Calculations on anatase TiO2 (I41/amd) containing 4.6×10²⁰ cm⁻³ substitutional Sb on Ti sites (1.56% site fraction) (periodic array of neutral dopants, at the undoped r2SCAN lattice, no spin-orbit coupling) with r2SCAN (remark: the same calculation in HSE06 missed its lab check) yield an optical effective mass along c (undoped host with as many electrons in rigid bands) of 5.09 m_e and an optical effective mass perpendicular to c (undoped host with as many electrons in rigid bands) of 0.541 m_e.

With TASK on r2SCAN geometries, we obtain for hexagonal InN (P63mc) in which S substitutes for 2.78% of the N (dopant concentration 8.9×10²⁰ cm⁻³) (periodic array of neutral dopants, at the undoped r2SCAN lattice, no spin-orbit coupling) (remark: the same calculation in HSE06 missed its lab check) an optical effective mass along c (undoped host with as many electrons in rigid bands) of 0.367 m_e and an optical effective mass perpendicular to c (undoped host with as many electrons in rigid bands) of 0.403 m_e.

With r2SCAN, we obtain for rutile GeO2 (P42/mnm) with Ta on 4.17% of the Ge sites (1.5×10²¹ cm⁻³) (periodic array of neutral dopants, at the undoped r2SCAN lattice, no spin-orbit coupling) (remark: the same calculation in HSE06 missed its lab check; dopant states pin the Fermi level, so the carrier count is an estimate) an optical effective mass along c (undoped host with as many electrons in rigid bands) of 0.275 m_e and an optical effective mass perpendicular to c (undoped host with as many electrons in rigid bands) of 0.348 m_e.

With TASK on r2SCAN geometries, we obtain for Zn2SnO4 (P4122):Al_Zn 12.5%, 3.1×10²¹ cm⁻³ (periodic array of neutral dopants, site beside 6 O, at the undoped r2SCAN lattice, no spin-orbit coupling) (remark: the same calculation in HSE06 missed its lab check) an optical effective mass along c (undoped host with as many electrons in rigid bands) of 0.599 m_e and an optical effective mass perpendicular to c (undoped host with as many electrons in rigid bands) of 0.630 m_e.

With r2SCAN, we obtain for the P63mc phase of ZnO incorporating 1.2×10²¹ V atoms per cm³ in place of 2.78% of its Zn atoms (periodic array of neutral dopants, at the undoped r2SCAN lattice, no spin-orbit coupling) (remark: the same calculation in HSE06 missed its lab check) an optical effective mass along c (undoped host with as many electrons in rigid bands) of 0.457 m_e and an optical effective mass perpendicular to c (undoped host with as many electrons in rigid bands) of 0.477 m_e.